DFT results

| Formula | Space group | Functional | Result | experiment |
|---|---|---|---|---|
| NaBiTi<sub>2</sub>O<sub>6</sub> (sodium bismuth titanate) | I4mm | DFT-r2SCAN | calculated density 5.57 g/cm3; cohesion energy 5.60 eV/atom | Na0.5Bi0.5TiO3 (alloy, rhombohedral perovskite, R3c): density 6.01 g/cm³ (ceramic, X-ray density, powder XRD Rietveld) |
| Cs<sub>2</sub>PaTaTe<sub>6</sub> | Fm-3m | r2SCAN+rVV10 | calculated density 6.46 g/cm3; energy above the lowest-energy combination of other phases 118 meV atom⁻¹; cohesion energy 4.01 eV/atom; N(E<sub>F</sub>) 0.43 per eV per atom | - |